Q: What does r²SCAN give for substitutional As on a threefold-coordinated Si site with three O neighbors near the 4H-SiC/SiO2 interface (polar faces) (4.6 Å from interface 1 on the amorphous SiO2 side, Si-face (0001) 4H-SiC/SiO2 interface) (remark: one site in one model; one charge is only metastable; the same calculation in HSE06 missed its lab check)?
A: The ε(0/-1) − E_VBM, 4H-SiC is 3.64 eV.